DFT results

BeZnSTe (space group R3m), (11-20) surface, 3.9 Å film | PBE+D3(BJ) | ionization energy: 5.9 eV
orthorhombic SnSi₃ (space group Pmn2₁), (100) face, H-terminated 10.1 Å slab | r2SCAN meta-GGA | ionization energy: 4.8 eV
rhombohedral Sb₂S₃ (space group R3̄m), 2D form, layer count 1 | r2SCAN+D3(BJ) | ionization energy: 6.0 eV
CdI₂, substitutional S on the I site in a sheet, +1% in-plane biaxial strain, 4.17% S doping | DFT-LDA | ionization energy: 6.5 eV
orthorhombic InGa₂N₃ (space group Cmc2₁), (100) face, 15.0 Å thick film | HSE06@PBE | ionization energy: 6.8 eV
monoclinic W₂SSe₂Te (space group Cm), 2D form, layer count 1 | r2SCAN+D3(BJ) (remark: doubtful) | ionization energy: 4.9 eV
rhombohedral InGaSSe (space group R3m), 2D form, N = 3 layers | PBE+D3(BJ) (remark: doubtful) | ionization energy: 6.1 eV
zincblende TiC, (110) face, 5.0 Å thick film | r2SCAN meta-GGA (remark: doubtful: the k-points may have missed a band edge, or a crossing of bands) | ionization energy: 3.4 eV
monoclinic WSSe (space group Cm), 2D form, N = 3 layers | DFT-LDA (remark: doubtful) | ionization energy: 4.9 eV
InGa5Te6 (space group Cm), sheet, 1 layer | optB88-vdW | ionization energy: 5.1 eV
trigonal InAlAsSb (space group P3m1), (112̄0) face, 13.0 Å thick film | DFT (PBE) | ionization energy: 4.9 eV
Ga4AlAs5 (space group Cm), (11-20) surface, 4.0 Å film | DFT-LDA | ionization energy: 5.4 eV